Task: estimate the r²SCAN+rVV10//rev-vdW-DF2 result for adsorbed CH3O on the (100) surface of rhodium (1.16 nm² surface supercell).
Answer: E_f/adsorbate (mean) at 0.9 per nm², gas references CH4, H2O and H2 0.60 eV, E_f/adsorbate (mean) at 2.6 per nm², gas references CH4, H2O and H2 0.62 eV, E_f/adsorbate (mean) at 4.3 per nm², gas references CH4, H2O and H2 0.63 eV, E_f/adsorbate (mean) at 6.0 per nm², gas references CH4, H2O and H2 0.64 eV, E_f/adsorbate (mean) at 6.9 per nm², gas references CH4, H2O and H2 0.64 eV and E_f/adsorbate (mean) at 7.7 per nm², gas references CH4, H2O and H2 0.74 eV

Q: What does r²SCAN+rVV10//rev-vdW-DF2 give for a CHC adlayer on the Al/Cu-terminated (001) surface of η2-CuAl (axis setting b < c < a) (1.23 nm² surface supercell) (remark: not checked against measurements)?
A: The ΔEf per adsorbate at 0.8 nm^-2 vs. CH4(g) and H2(g), mean is 3.97 eV.

Q: What does rev-vdW-DF2 give for an adlayer of atomic N on Si/Ti-terminated Ti5Si3(0001) (1.44 nm² cell) (remark: not checked against measurements; the surface itself rearranges; the program warned about an electronic state)?
A: The average formation energy per adsorbed species at 6.3 per square nanometre, relative to N2 in the gas phase is -2.46 eV, the average formation energy per adsorbed species at 9.0 per square nanometre, relative to N2 in the gas phase is -2.05 eV and the average formation energy per adsorbed species at 12.5 per square nanometre, relative to N2 in the gas phase is -1.82 eV.

Q: What does r²SCAN+rVV10//rev-vdW-DF2 give for the C2H5 adlayer on the Al-terminated NiAl(100) surface (1.0 nm² surface supercell) (remark: not checked against measurements)?
A: The ΔEf per adsorbate at 8.0 nm^-2 vs. CH4(g) and H2(g), mean is 0.97 eV and the ΔEf per adsorbate at 9.0 nm^-2 vs. CH4(g) and H2(g), mean is 1.12 eV.

Task: estimate the r²SCAN+rVV10//rev-vdW-DF2 result for an adlayer of CN on the Al-terminated (110) facet of ZrAl3 in the D0₂₃ structure (1.47 nm² surface supercell) (remark: not checked against measurements; the surface itself rearranges; may be far too high, as forms that rebuild the surface were set aside).
Answer: E_f/adsorbate (mean) at 9.5 per nm², gas references CH4, NH3 and H2 2.49 eV

Q: What does r²SCAN+rVV10//rev-vdW-DF2 give for an adlayer of atomic O on Al/Ru-terminated RuAl(110) (1.01 nm² cell) (remark: not checked against measurements; the surface itself rearranges; at best metastable in rev-vdW-DF2; may be far too high, as forms that rebuild the surface were set aside; the slab's lower magnetic state isn't used)?
A: The average formation energy per adsorbed species at 15.8 per square nanometre, relative to O2 in the gas phase is -3.05 eV.

Q: What does r²SCAN+rVV10//rev-vdW-DF2 give for an adlayer of CuCp on Al/Cu-terminated θ-CuAl2(101) (1.88 nm² cell) (remark: not checked against measurements)?
A: The mean reaction energy per adsorbate for forming the adlayer from Cu(s), CH4(g) and H2(g), at 0.5 nm⁻² is 5.59 eV, the mean reaction energy per adsorbate for forming the adlayer from Cu(s), CH4(g) and H2(g), at 1.1 nm⁻² is 5.59 eV, the mean reaction energy per adsorbate for forming the adlayer from Cu(s), CH4(g) and H2(g), at 2.7 nm⁻² is 5.86 eV, the mean reaction energy per adsorbate for forming the adlayer from Cu(s), CH4(g) and H2(g), at 3.2 nm⁻² is 6.00 eV, the mean reaction energy per adsorbate for forming the adlayer from Cu(s), CH4(g) and H2(g), at 4.3 nm⁻² is 6.12 eV and the mean reaction energy per adsorbate for forming the adlayer from Cu(s), CH4(g) and H2(g), at 5.3 nm⁻² is 6.82 eV.

Q: What does optB88-vdW//rev-vdW-DF2 give for C/Ir(100) adlayer system with atomic C (1.19 nm² surface supercell) (remark: the surface itself rearranges; lies above a mixture of thinner and denser layers in rev-vdW-DF2)?
A: The ΔEf per adsorbate at 8.4 nm^-2 vs. CH4(g) and H2(g), mean is 1.45 eV and the ΔEf per adsorbate at 11.8 nm^-2 vs. CH4(g) and H2(g), mean is 1.78 eV.

Task: estimate the optB88-vdW//rev-vdW-DF2 result for Ni2Al3(10-11)-Al surface carrying an atomic O adlayer (1.21 nm² surface supercell) (remark: not checked against measurements; the surface itself rearranges; lies above a mixture of thinner and denser layers in rev-vdW-DF2; may be far too high, as forms that rebuild the surface were set aside).
Answer: average formation energy per adsorbed species at 14.1 per square nanometre, relative to O2 in the gas phase -4.53 eV